Relaxed structures from a DFT study of Al on Hf's site next to Y on Hf's site in HfO2 (P21/c)

They can include metastable forms, forms that only their symmetry keeps from distorting, and reference structures, such as a clean host or a free molecule. Many lattices were held, and may come from another functional. Learned potentials proposed many of the starting structures, and made any amorphous part.

A supercell with the defect (1 Al, 46 Hf, 96 O and 1 Y atoms, charge -1, net moment 1 μB), relaxed in HSE06:
144
Lattice="-4.2489 10.3633 -5.2169 4.2489 10.3633 5.2169 11.0918 -5.1816 -5.2374" pbc="T T T"
Al 7.796 5.169 -8.697
O 6.192 6.444 -8
O 6.719 3.865 -7.734
O 6.646 9.006 -7.727
O 8.491 6.025 -7.104
O 8.478 0.881 -7.047
O 3.373 6.056 -7.036
O 8.46 11.254 -7.011
Hf 5.108 4.986 -6.784
Hf 5.084 10.14 -6.754
Hf 7.324 7.511 -6.367
Hf 7.31 2.376 -6.312
Hf 2.189 7.553 -6.3
O 9.029 8.618 -6.051
O 8.997 -1.684 -6.015
O 3.925 3.46 -6.044
O 9.02 3.459 -6.016
O -1.202 8.649 -6.015
O 3.904 8.644 -6.022
O 10.733 -3.749 -5.523
O 10.839 1.279 -5.359
O 5.745 6.443 -5.362
O 0.667 11.543 -5.359
O 5.745 1.251 -5.347
O 0.626 6.429 -5.338
O 10.846 6.442 -5.332
O 5.741 11.625 -5.342
O 10.855 11.656 -5.35
O 6.224 3.93 -5.127
O 1.11 9.072 -5.095
O 6.222 9.109 -5.123
O 8.054 6.877 -4.459
O -2.689 11.809 -4.488
O 8.05 1.713 -4.426
O 2.947 6.891 -4.427
O 2.935 12.081 -4.422
O 8.056 12.101 -4.421
Hf 4.657 2.807 -4.158
Hf 4.669 7.985 -4.151
Hf 9.761 7.981 -4.155
Hf 9.8 13.216 -4.151
Hf 9.809 -2.397 -4.129
Hf 9.766 2.807 -4.147
Hf -0.482 8.005 -4.122
Y -0.546 13.089 -4.105
Hf 4.646 13.172 -4.144
Hf 6.884 0.207 -3.699
Hf 11.974 0.23 -3.706
Hf 1.757 5.405 -3.707
Hf 6.873 5.393 -3.708
Hf 11.989 5.4 -3.703
Hf 1.775 10.562 -3.695
Hf 6.885 10.587 -3.719
Hf 11.974 10.584 -3.709
Hf 6.879 15.767 -3.7
O 8.595 -0.885 -3.412
O 3.468 4.3 -3.426
O 8.588 4.306 -3.416
O -1.669 9.477 -3.391
O 3.486 9.477 -3.415
O 8.595 9.492 -3.432
O 3.465 14.673 -3.416
O 8.583 14.662 -3.412
O 5.311 1.33 -2.744
O 10.408 1.338 -2.729
O 0.187 6.509 -2.731
O 5.308 6.504 -2.737
O 10.423 6.518 -2.731
O 0.244 11.607 -2.651
O 5.319 11.698 -2.745
O 10.417 11.717 -2.734
O 5.307 16.876 -2.732
O 5.784 -1.344 -2.502
O 5.78 3.837 -2.522
O 0.637 3.851 -2.534
O 10.901 3.852 -2.505
O 0.668 9.006 -2.496
O 5.795 9.019 -2.509
O 10.894 9.034 -2.501
O 5.778 14.215 -2.509
O 0.688 14.234 -2.45
O 2.525 0.884 -1.848
O 7.617 0.866 -1.815
O 2.496 6.052 -1.817
O 7.621 6.056 -1.831
O 12.741 6.063 -1.827
O 7.615 11.225 -1.822
O 2.549 11.254 -1.82
O 2.501 16.442 -1.82
Hf 4.226 -0.23 -1.541
Hf 4.2 4.929 -1.525
Hf -0.906 4.971 -1.519
Hf 9.332 4.965 -1.537
Hf -0.887 10.14 -1.522
Hf 4.232 10.144 -1.537
Hf 9.33 10.144 -1.538
Hf -0.911 15.337 -1.526
Hf 4.21 15.337 -1.54
Hf 1.295 2.371 -1.187
Hf 6.428 2.372 -1.086
Hf 11.554 2.382 -1.082
Hf 6.431 7.54 -1.094
Hf 1.326 7.551 -1.087
Hf 11.566 7.565 -1.087
Hf 1.322 12.729 -1.091
Hf 6.453 12.745 -1.108
Hf 1.335 17.933 -1.077
O 2.965 3.452 -0.853
O 8.16 3.458 -0.814
O 13.285 3.47 -0.815
O 8.151 8.636 -0.818
O 3.042 8.651 -0.803
O 3.037 13.837 -0.807
O 4.852 6.436 -0.123
O 9.99 6.438 -0.124
O 4.891 11.619 -0.144
O 5.368 3.936 0.064
O 10.465 3.934 0.106
O 0.237 3.962 0.104
O 0.244 9.113 0.122
O 5.354 9.098 0.109
O 10.455 9.103 0.107
O 0.222 14.299 0.131
O 5.356 14.287 0.094
O 0.226 19.613 0.188
O 2.056 6.918 0.803
O 7.176 6.879 0.781
O 12.304 6.899 0.79
O 2.074 12.074 0.788
O 7.194 12.077 0.773
O 2.064 17.262 0.797
Hf 3.78 7.986 1.081
Hf 8.891 7.974 1.065
Hf 3.777 13.18 1.054
Hf 5.976 5.373 1.514
Hf 6.023 10.577 1.495
O 2.614 9.488 1.82
O 7.724 9.473 1.789
O 2.588 14.665 1.807
O 2.553 4.374 1.855
O 4.46 11.688 2.432
O 4.433 6.523 2.492
O 4.924 9.031 2.734
Hf 3.368 10.137 3.704
